Calculations on wurtzite CdS, space group P6₃mc (No. 186), doped with Cl at 2.78% of the S sites (5.5×10^20 cm^-3) (non-SOC calculation, ordered array of charge-neutral dopants, undoped r2SCAN+rVV10 cell parameters) with LAK on r2SCAN geometries (remark: not checked against measurements) yield a number of free electrons per dopant atom of 1.
Calculations on La-substituted cubic SrTiO3 (Pm-3m) ([La] = 2.1×10²¹ cm⁻³, 12.5% of Sr sites) (periodically repeated neutral dopants, lattice constants fixed at the undoped r2SCAN values, no SOC) with r²SCAN (remark: not checked against measurements; forms that distort the whole host were lower) yield a number of free electrons per dopant atom of 1.
With TASK on r2SCAN geometries, we obtain for F-43m GaP with [Te_P] = 1.5×10²¹ cm⁻³ (6.25% of P sites) (periodically repeated neutral dopants, lattice constants fixed at the undoped r2SCAN values, no SOC) (remark: not checked against measurements) a number of free electrons per dopant atom of 1.
With TASK on r2SCAN geometries, we obtain for anatase TiO2 (I41/amd) with H at 0.781% of the O positions and a dopant density of 4.6 × 10²⁰ /cm³ (periodically repeated neutral dopants, lattice constants fixed at the undoped r2SCAN values, no SOC) (remark: not checked against measurements) a number of free electrons per dopant atom of 1.
Calculations on HfS2:Cl (space group P-3m1) with Cl substituting 2.08% of S, [Cl_S] = 6.2×10²⁰ cm⁻³ (neutral dopants periodically arranged in the layered bulk, cell fixed to the undoped r2SCAN+rVV10 one, spin-orbit interaction omitted) with r2SCAN on r2SCAN+rVV10 geometries (remark: not checked against measurements) yield a number of free electrons per dopant atom of 1.
Calculations on anatase TiO2 (I41/amd) with Ta at 3.12% of the Ti positions and a dopant density of 9.1 × 10²⁰ /cm³ (periodically repeated neutral dopants, lattice constants fixed at the undoped r2SCAN values, no SOC) with r²SCAN (remark: not checked against measurements) yield a number of free electrons per dopant atom of 1.
With LAK on r2SCAN geometries, we obtain for S-doped InSb (F-43m, 9.0×10²⁰ cm⁻³, 6.25% of Sb sites substituted) (non-SOC calculation, ordered array of charge-neutral dopants, undoped r2SCAN+rVV10 cell parameters) (remark: not checked against measurements) a number of free electrons per dopant atom of 1.
With LAK on r2SCAN geometries, we obtain for I-doped InGaZnO4 (R3m, 2.78% of O sites substituted, 1.4×10²¹ cm⁻³) (Ga and Zn on distinct layers, neutral supercell dopants, site coordinated by 1 Ga + 3 Zn, host r2SCAN lattice constants, SOC neglected) (remark: not checked against measurements) a number of free electrons per dopant atom of 1.
With TASK on r2SCAN geometries, we obtain for substitutionally Ta-doped Zn2SnO4 (P4122) (12.5% of Sn sites, 1.5×10²¹ cm⁻³) (periodically repeated neutral dopants, lattice constants fixed at the undoped r2SCAN values, no SOC) (remark: not checked against measurements) a number of free electrons per dopant atom of 1.